Simulation summary

Within HSE06, a near-interfacial germanium vacancy in a SiO2/Si0.75Ge0.25 heterostructure ((110) orientation, Si0.75Ge0.25 strained to match Si) (Si0.75Ge0.25 side of interface 1, d = 8.7 Å, NN = 2 Ge + 2 Si) (remark: one site in one model; this method missed its lab check) is found to have a Fermi level position above the Si0.75Ge0.25 VBM where the stable charge state changes between 0 and -1 of 0.49 eV, an E_c − E(0/-1), Si0.75Ge0.25 of 0.41 eV, a trap energy E_T − E_V for the 0/-1 transition, with respect to the a-SiO2 valence band of 4.32 eV, a conduction band minimum of amorphous SiO2 minus the (0/-1) charge transition level of 3.16 eV, a Fermi level position above the Si0.75Ge0.25 VBM where the stable charge state changes between -1 and -2 of 0.84 eV and an E_c − E(-1/-2), Si0.75Ge0.25 of 0.06 eV. Hf on Si's site near the interface of pseudomorphic Si0.75Ge0.25 on Si(001) (distance from interface 1 into Si0.75Ge0.25 = 2.1 Å, 4 bonds to Si) was studied in TASK (remark: one site in one model; one charge is only metastable; includes a wider rearrangement of the stack), where its Fermi level position above the Si0.75Ge0.25 VBM where the stable charge state changes between +2 and 0 equals -0.56 eV.